Computed values

Q: What does r2SCAN give for Zn on Cu's site in amorphous Cu50Zr50 (mean over sites) (remark: this method missed its lab check; a learned potential made the glass; some hops end in hardly any well; only 1 site gave a value; sites were chosen for an easy hop of the host's atom)?
A: The excess activation energy of vacancy-mediated hopping over Cu's own (hop barrier difference less vacancy binding) is -0.26 eV.